DFT results

We ran r²SCAN on AlTa4S8 (space group P63/mmc) and found that its imaginary part of the interband dielectric function at 3 eV is 9.6 and its imaginary part of the interband dielectric function at 5 eV is 8.8.

We ran r²SCAN on CaRu3Ta2 (space group P4/mmm) and found that its imaginary part of the interband dielectric function at 3 eV is 22 and its imaginary part of the interband dielectric function at 5 eV is 13.